{"compound": "TiFe4Si3", "space_group": "P4/mmm, #123", "method": "DFT (r2SCAN)", "distance to the next valence band [eV]": 0.00}
{"compound": "YRhO3", "space_group": "Cmcm, #63", "method": "DFT (r2SCAN)", "distance to the next valence band [eV]": 0.41}
{"compound": "Pr2Ti3O8Cl2", "space_group": "Pbcn, #60", "method": "DFT (r2SCAN)", "distance to the next valence band [eV]": 0.00}
{"compound": "CNS2F5", "space_group": "P-1, #2", "method": "r2SCAN+rVV10", "distance to the next valence band [eV]": 0.01}
{"compound": "Cs2RbAlH6", "space_group": "Fm-3m, #225", "method": "DFT (r2SCAN)", "distance to the next valence band [eV]": 0.00}
{"compound": "PbNbVO6", "space_group": "P3", "method": "DFT (r2SCAN)", "distance to the next valence band [eV]": 1.28}
{"compound": "Na2PbV2O7", "space_group": "R32, #155", "method": "DFT (r2SCAN)", "distance to the next valence band [eV]": 0.57}
{"compound": "LiBa2Al(CN2)4", "space_group": "P212121, #19", "method": "DFT (r2SCAN)", "distance to the next valence band [eV]": 0.00}
{"compound": "Tl2AgBiF6", "space_group": "C2/m, #12", "method": "DFT (r2SCAN)", "distance to the next valence band [eV]": 0.53}
{"compound": "SrCdOS", "space_group": "P63mc, #186", "method": "DFT (r2SCAN)", "distance to the next valence band [eV]": 0.00}
{"compound": "sodium orthostannate", "space_group": "Cmcm, #63", "method": "DFT (r2SCAN)", "distance to the next valence band [eV]": 0.03}
{"compound": "SrIn2SnBr6", "space_group": "R3, #146", "method": "r2SCAN+rVV10", "distance to the next valence band [eV]": 0.08}
{"compound": "C5H2F2N2O3", "space_group": "P21/c, #14", "method": "r2SCAN+rVV10", "distance to the next valence band [eV]": 0.00}
{"compound": "NaLiHfF6", "space_group": "P-31c, #163", "method": "DFT (r2SCAN)", "distance to the next valence band [eV]": 0.00}
{"compound": "Na5InO4", "space_group": "Pmmn", "method": "DFT (r2SCAN)", "distance to the next valence band [eV]": 0.00}
{"compound": "ordered Ga0.5Al0.5As0.5P0.5", "space_group": "R3m, #160", "method": "DFT (r2SCAN)", "distance to the next valence band [eV]": 0.00}
{"compound": "Ca3In2(SeO3)6", "space_group": "R-3c", "method": "DFT (r2SCAN)", "distance to the next valence band [eV]": 0.00}
{"compound": "Na2Tl2B10O17", "space_group": "C2/c, #15", "method": "DFT (r2SCAN)", "distance to the next valence band [eV]": 0.02}
{"compound": "NaSbO2F2", "space_group": "P21/c, #14", "method": "DFT (r2SCAN)", "distance to the next valence band [eV]": 0.00}
{"compound": "Zr(BH4)4", "space_group": "P-43m, #215", "method": "r2SCAN+rVV10", "distance to the next valence band [eV]": 0.37}
{"compound": "Cs2InBr5", "space_group": "I4mm, #107", "method": "r2SCAN+rVV10", "distance to the next valence band [eV]": 0.02}
{"compound": "SiCl3F", "space_group": "Pnma, #62", "method": "r2SCAN+rVV10", "distance to the next valence band [eV]": 0.00}
{"compound": "Na2ErBiS4", "space_group": "P2/m, #10", "method": "DFT (r2SCAN)", "distance to the next valence band [eV]": 0.60}
{"compound": "NaPrCr2O8", "space_group": "I-4m2, #119", "method": "DFT (r2SCAN)", "distance to the next valence band [eV]": 0.03}
{"compound": "Lu2Ti2O5Se2", "space_group": "I4/mmm, #139", "method": "DFT (r2SCAN)", "distance to the next valence band [eV]": 0.00}
{"compound": "ZrAuAl", "space_group": "F-43m, #216", "method": "DFT (r2SCAN)", "distance to the next valence band [eV]": 0.00}
{"compound": "Ba4MgTa10O30", "space_group": "Imm2", "method": "DFT (r2SCAN)", "distance to the next valence band [eV]": 0.00}
{"compound": "Cu3TeS3F", "space_group": "R3m", "method": "DFT (r2SCAN)", "distance to the next valence band [eV]": 0.32}
{"compound": "ordered In0.875Al0.125P", "space_group": "F-43m, #216", "method": "r2SCAN+rVV10", "distance to the next valence band [eV]": 0.00}
{"compound": "LaYPdSe3", "space_group": "P21/m, #11", "method": "DFT (r2SCAN)", "distance to the next valence band [eV]": 0.21}
{"compound": "niobium oxytrichloride", "space_group": "P42/mnm, #136", "method": "r2SCAN+rVV10", "distance to the next valence band [eV]": 0.00}
{"compound": "Rb2Pt(H2O2)(CN)4", "space_group": "C2/c, #15", "method": "DFT (r2SCAN)", "distance to the next valence band [eV]": 1.62}